According to hybrid DFT (HSE06), O_{N} (site 1 of 5) in TaW3MoN5 (space group #156) (1/20 substitution) has a substitution energy of -0.15 eV.

At the hybrid DFT (HSE06) level, Li_{Ti} in r-TiAl2 (1/8 substitution) shows a substitution energy of 1.20 eV.

According to hybrid DFT (HSE06), Sn_{Si} in wurtzite-derived zinc silicon nitride (1/8 substitution) has a substitution energy of 4.29 eV.

According to PET-MAD-S 1.6 (machine-learned potential), La substituting for Sc in Sc2Pd5Al (space group Pbam) (1 in 8) has a substitution energy of 0.90 eV.

According to hybrid DFT (HSE06), Cl_{Te} in ScPd5Te (space group #123) (1/4 substitution) has a substitution energy of 1.69 eV.

At the hybrid DFT (HSE06) level, Cs_{K} (site 2 of 2) in K2NaSbCl6 (space group #146) (1/8 substitution) (remark: doubtful: it includes the strain energy of another functional's geometry) shows a substitution energy of -0.14 eV.

According to optPBE-vdW, Li_{Mo} in A15 Mo3Ge (1/24 substitution) has a substitution energy of 0.53 eV.

According to hybrid DFT (HSE06), As_{N} in Ba3ZnN2O (space group #123) (1/8 substitution) has a substitution energy of -0.61 eV.

At the r2SCAN+rVV10+SOC level, Si_{Al} (site 3 of 5) in Ba2Al7Ge (space group #115) (1/28 substitution) shows a substitution energy of -0.09 eV.

According to DFT (LDA), Nb_{Ti} (site 1 of 2) in D024 TiPd3 (1/12 substitution) (remark: doubtful: it includes the strain energy of another functional's geometry) has a substitution energy of 1.07 eV.

At the DFT-PBEsol level, In substituting for Ga in HfTaGaC (space group P-3m1) (1 in 8) shows a substitution energy of 0.51 eV.

According to DFT (r2SCAN), Sn substituting for Si (site 2 of 3) in Y2RuIr3Si4 (space group P-4m2) (1 in 16) has a substitution energy of 1.61 eV.

According to PET-OMat-S (machine-learned potential), Ga_{Cd} (site 2 of 3) in ordered Cd0.6Zn0.4S (space group #8) (1/9 substitution) has a substitution energy of 0.31 eV.

At the DFT (r2SCAN) level, Al substituting for Co in La5Co2Te (space group Fmmm) (1 in 8) (remark: doubtful: it includes the strain energy of another functional's geometry) shows a substitution energy of -1.26 eV.

At the PET-MAD-S 1.6 (machine-learned potential) level, Zn_{Ag} in PtAg2Cu3 (space group #47) (1/12 substitution) shows a substitution energy of -1.04 eV.

According to hybrid DFT (HSE06), Si_{C} (site 2 of 2) in Lu4B3C4 (space group #10) (1/16 substitution) (remark: doubtful: the cells may differ in a second way, such as a distortion that only some of them made, so their differences needn't come from the stated change) has a substitution energy of 3.06 eV.

According to PET-OMat-S (machine-learned potential), Mo_{Pt} in platinum monosulfide (space group #131) (1/16 substitution) has a substitution energy of 1.55 eV.

At the DFT (r2SCAN) level, Sb_{Sn} (12-fold site) in Mn3Sn2Se2 (space group #166) (1/8 substitution) (remark: doubtful: it includes the strain energy of another functional's geometry) shows a substitution energy of -0.01 eV.

According to TM, Sb substituting for Sn in SnGe5SeTe5 (space group P1) (1 in 4) (remark: doubtful: it includes the strain energy of another functional's geometry) has a substitution energy of 1.01 eV.

According to BLYP, Be_{Sn} in IrSn (space group #164) (1/18 substitution) (remark: doubtful: it includes the strain energy of another functional's geometry) has a substitution energy of 0.92 eV.

According to hybrid DFT (HSE06), Si substituting for Ga in GaAl3N3P (space group Cm) (1 in 4) (remark: doubtful: it includes the strain energy of another functional's geometry) has a substitution energy of 1.40 eV.

According to DFT-PBEsol, Gd substituting for Y in ThSi2-type YSi2 (space group I41/amd) (1 in 10) has a substitution energy of -0.16 eV.

At the hybrid DFT (HSE06) level, Ti substituting for Zr in HfZrAsP (space group P63mc) (1 in 8) shows a substitution energy of 0.80 eV.

At the PET-MAD-S 1.6 (machine-learned potential) level, a vanadium atom occupying a Pt lattice site in PtTe (space group #166) (1/14 substitution) (remark: doubtful: it includes the strain energy of another functional's geometry) shows a substitution energy of 0.70 eV.